DFT results

Compound  Symmetry  Theory  Enthalpy of formation [eV per atom]
MgSc3Ir2  P4/mmm  HSE06  -0.9